Simulation summary

HSE06 on r2SCAN geometries predicts that a Ga atom (bonded to 4 O; 2.75 Å from the defect) at interstitial H (charge -1; as H on metal; nearest metals In at 1.8 Å, In at 2.3 Å, Ga at 2.4 Å, Ga at 2.7 Å and Ga at 3.1 Å) in amorphous In-Ga-Zn oxide (In:Ga:Zn = 1:3:2) (remark: such values missed their lab check; a learned potential made the glass; usually not the lowest form at this charge; includes a lasting rearrangement of the glass) has a C_Q (e²qQ/h) of ⁷¹Ga of -18.3 MHz.
HSE06 on r2SCAN geometries gives a Ga atom (bonded to 4 O at 1.81 to 1.90 Å) (the 2nd highest in coupling of 3 such) in amorphous Ga-Zn oxide (Ga:Zn = 1:1) (defect-free, quenched sample 3) (remark: such values missed their lab check; a learned potential made the glass; the sign means little, as η is near 1) a C_Q (e²qQ/h) of ⁷¹Ga of 16.2 MHz.
HSE06 on r2SCAN geometries predicts that a Ga atom (bonded to 4 O; to 5 O without the defect; 3.09 Å from the defect) at interstitial H (charge -1; as a hydroxyl; nearest metals In at 2.5 Å, In at 2.6 Å, In at 2.7 Å, In at 2.7 Å and In at 3.0 Å) in amorphous In-Ga-Zn-O (In:Ga:Zn = 10:1:1) (remark: such values missed their lab check; a learned potential made the glass; it may ionize in a larger cell; metals trap two of the electrons, and in HSE06 such forms are almost never as stable as charge +1; includes a lasting rearrangement of the glass) has a C_Q (e²qQ/h) of ⁷¹Ga of 13.8 MHz.
HSE06 on r2SCAN geometries gives a Ga atom (bonded to 4 O at 1.82 to 1.90 Å) in amorphous In-Ga-Zn-O (In:Ga:Zn = 1:1:2) (defect-free, quenched sample 8) (remark: such values missed their lab check; a learned potential made the glass) a C_Q (e²qQ/h) of ⁷¹Ga of 10.9 MHz.
LAK on r2SCAN geometries gives a Ga atom (bonded to 4 O; 3.74 Å from the defect) at interstitial H (charge +1; as a hydroxyl; nearest metals Ga at 2.4 Å, Ga at 2.5 Å, Ga at 2.9 Å, Ga at 3.1 Å and Zn at 3.3 Å) in amorphous gallium zinc oxide with an atomic Ga:Zn ratio of 5:1 (remark: such values missed their lab check; a learned potential made the glass; the sign means little, as η is near 1) a C_Q (e²qQ/h) of ⁷¹Ga of -7.5 MHz.
HSE06 on r2SCAN geometries gives a Ga atom (bonded to 5 O at 1.90 to 2.14 Å) in amorphous indium gallium oxide with an atomic In:Ga ratio of 1:5 (defect-free, quenched sample 4) (remark: such values missed their lab check; a learned potential made the glass) a C_Q (e²qQ/h) of ⁷¹Ga of 27.6 MHz.
LAK on r2SCAN geometries gives a Ga atom (bonded to 4 O; to 5 O without the defect; 2.37 Å from the defect) at an O vacancy (charge +2; the missing O was bonded to 3 Ga; nearest metals Ga at 2.3 Å, Ga at 2.4 Å, Ga at 2.7 Å, Zn at 2.9 Å and Ga at 3.1 Å) in amorphous gallium zinc oxide with an atomic Ga:Zn ratio of 2:1 (remark: such values missed their lab check; a learned potential made the glass; includes a lasting rearrangement of the glass) a C_Q (e²qQ/h) of ⁷¹Ga of 13.5 MHz.
HSE06 on r2SCAN geometries predicts that a Ga atom (bonded to 4 O at 1.81 to 1.89 Å) in amorphous In-Ga-Zn oxide (In:Ga:Zn = 1:4:1) (defect-free, quenched sample 6) (remark: such values missed their lab check; a learned potential made the glass) has a C_Q (e²qQ/h) of ⁷¹Ga of -11.9 MHz.
HSE06 on r2SCAN geometries predicts that a Ga atom (bonded to 4 O; 3.61 Å from the defect) at interstitial H (charge -1; as H on metal; nearest metals Ga at 1.8 Å, In at 1.9 Å, Ga at 2.6 Å, In at 2.8 Å and Zn at 3.5 Å) in a-InGaZnO4 cooled at a rate of 3 × 10¹² K/s (remark: such values missed their lab check; a learned potential made the glass; usually not the lowest form at this charge; includes a lasting rearrangement of the glass) has a C_Q (e²qQ/h) of ⁷¹Ga of -20.3 MHz.
HSE06 on r2SCAN geometries gives a Ga atom (bonded to 4 O; to 5 O without the defect; 2.39 Å from the defect) at an O vacancy (charge 0; the missing O was bonded to 3 In and 1 Ga; nearest metals In at 1.9 Å, In at 2.1 Å, In at 2.4 Å, Ga at 2.4 Å and Ga at 3.7 Å) in amorphous In-Ga-Zn-O (In:Ga:Zn = 3:2:1) (remark: such values missed their lab check; a learned potential made the glass; it may ionize in a larger cell) a C_Q (e²qQ/h) of ⁷¹Ga of 21.7 MHz.
r2SCAN gives a Ga atom (bonded to 4 O at 1.81 to 1.90 Å) (the lower in coupling of 2 such) in amorphous indium gallium oxide with an atomic In:Ga ratio of 1:2 (defect-free, quenched sample 6) (remark: such values missed their lab check; a learned potential made the glass) a C_Q (e²qQ/h) of ⁷¹Ga of -16.4 MHz and an electric field gradient asymmetry parameter of 0.74.
r2SCAN gives a Ga atom (with a share of the trapped electrons; neighbours O at 1.91, 2.03, 2.05 and 2.19 Å; nearest metal Ga at 2.51 Å; 1.6 Å from the defect) at an O vacancy (charge 0; the missing O was bonded to 3 Ga; nearest metals Ga at 1.6 Å, Ga at 1.6 Å, Ga at 2.7 Å, Ga at 3.1 Å and Ga at 3.6 Å) in amorphous Ga2O3 (remark: such values missed their lab check; a learned potential made the glass) a C_Q (e²qQ/h) of ⁷¹Ga of -29.0 MHz and an electric field gradient asymmetry parameter of 0.36.
r2SCAN gives a Ga atom (bonded to 4 O; 3.35 Å from the defect) at an O vacancy holding one H (charge -1; as H on metal; the missing O was bonded to 1 Ga and 3 Zn; nearest metals Ga at 1.8 Å, Zn at 2.1 Å, Zn at 2.2 Å, Zn at 2.8 Å and Zn at 3.2 Å) in amorphous gallium zinc oxide with an atomic Ga:Zn ratio of 1:2 (remark: such values missed their lab check; a learned potential made the glass; metals trap two of the electrons, and in HSE06 such forms are almost never as stable as charge +1) a C_Q (e²qQ/h) of ⁷¹Ga of 21.0 MHz and an electric field gradient asymmetry parameter of 0.56.
LAK on r2SCAN geometries gives a Ga atom (bonded to 4 O; 3.05 Å from the defect) at an O vacancy (charge +2; the missing O was bonded to 1 In and 2 Ga; nearest metals Ga at 2.0 Å, In at 2.4 Å, Ga at 3.0 Å, Ga at 3.1 Å and Ga at 3.2 Å) in amorphous In-Ga-Zn-O (In:Ga:Zn = 1:2:1) (remark: such values missed their lab check; a learned potential made the glass) a C_Q (e²qQ/h) of ⁷¹Ga of 20.6 MHz.
HSE06 on r2SCAN geometries gives a Ga atom (bonded to 5 O at 1.87 to 2.02 Å) in amorphous In-Ga oxide (In:Ga = 2:1) (defect-free, quenched sample 8) (remark: such values missed their lab check; a learned potential made the glass) a C_Q (e²qQ/h) of ⁷¹Ga of -11.0 MHz.
r2SCAN predicts that a Ga atom (bonded to 4 O at 1.80 to 1.88 Å) in amorphous In-Ga oxide (In:Ga = 3:1) (defect-free, quenched sample 7) (remark: such values missed their lab check; a learned potential made the glass) has a C_Q (e²qQ/h) of ⁷¹Ga of 17.9 MHz and an electric field gradient asymmetry parameter of 0.73.
LAK on r2SCAN geometries predicts that a Ga atom (neighbours O at 1.91, 1.94, 2.01 and 2.08 Å; H at 1.55 Å; nearest metal In at 3.04 Å; 1.55 Å from the defect) at interstitial H (charge -1; as H on metal; nearest metals Ga at 1.6 Å, In at 2.8 Å, In at 3.1 Å, In at 3.3 Å and Ga at 3.3 Å) in amorphous In-Ga-Zn-O (In:Ga:Zn = 4:1:1) (remark: such values missed their lab check; a learned potential made the glass; usually not the lowest form at this charge) has a C_Q (e²qQ/h) of ⁷¹Ga of -37.0 MHz and an electric field gradient asymmetry parameter of 0.40.
r2SCAN predicts that a Ga atom (bonded to 4 O; 2.85 Å from the defect) at an O vacancy holding one H (charge +1; as H on metal; the missing O was bonded to 1 Ga and 2 Zn; nearest metals Zn at 1.8 Å, Ga at 1.8 Å, Ga at 2.8 Å, Zn at 2.9 Å and Zn at 3.4 Å) in amorphous In-Ga-Zn oxide (In:Ga:Zn = 1:3:6) (remark: such values missed their lab check; a learned potential made the glass) has a C_Q (e²qQ/h) of ⁷¹Ga of 12.6 MHz and an electric field gradient asymmetry parameter of 0.36.
r2SCAN predicts that a Ga atom (bonded to 5 O; 2.66 Å from the defect) at interstitial H (charge -1; as a hydroxyl; nearest metals Ga at 2.6 Å, Ga at 2.7 Å, In at 2.7 Å, In at 2.8 Å and In at 3.2 Å) in amorphous In-Ga-Zn-O (In:Ga:Zn = 3:1:1) (remark: such values missed their lab check; a learned potential made the glass; metals trap two of the electrons, and in HSE06 such forms are almost never as stable as charge +1) has a C_Q (e²qQ/h) of ⁷¹Ga of -17.2 MHz and an electric field gradient asymmetry parameter of 0.29.
HSE06 on r2SCAN geometries gives a Ga atom (bonded to 5 O; to 4 O without the defect; 2.77 Å from the defect) at an O vacancy holding two H (charge +2; as one H on metal and a hydroxyl; the missing O was bonded to 1 In and 2 Ga; nearest metals Ga at 1.9 Å, In at 1.9 Å, Ga at 3.1 Å, Ga at 3.2 Å and Ga at 3.6 Å) in amorphous In-Ga-Zn-O (In:Ga:Zn = 2:3:1) (remark: such values missed their lab check; a learned potential made the glass; includes a lasting rearrangement of the glass) a C_Q (e²qQ/h) of ⁷¹Ga of -8.7 MHz.